Calculated properties

InPdTiZr (space group P4mm), (110)-oriented surface, 12.8 Å film by r²SCAN → surface energy σ 1.4 J m-2
TaRh4Al5 (space group P4/mmm), (110) surface, 6.2 Å film by GGA-PBEsol → surface energy σ 2.2 J m-2
PtY₂Te (space group R3m), (112̄0)-oriented surface, 6.2 Å film by HSE (remark: doubtful: it includes the strain energy of another functional's geometry) → surface energy σ 1.0 J m-2
IrCo2Cu2Al5 (space group C2/m), (010) surface, 6.0 Å film by r²SCAN → surface energy σ 1.8 J m-2
TaNi (space group P4/nmm), (001) surface, 11.5 Å film by EAM (force field) → surface energy σ 3.0 J m-2
HgSbP (space group P3m1), (112̄0)-oriented surface, 9.6 Å film by r²SCAN → surface energy σ 0.1 J m-2
Al₂Nb₃ (space group P4/mbm), (100)-oriented surface, 13.9 Å film by r²SCAN+SOC (remark: doubtful: it includes the strain energy of another functional's geometry) → surface energy σ 2.6 J m-2
Ni₃Ta₂Ge (space group P6₃/mmc), (101̄0)-oriented surface, 4.2 Å film by HSE12 (remark: doubtful: it includes the strain energy of another functional's geometry) → surface energy σ 2.6 J m-2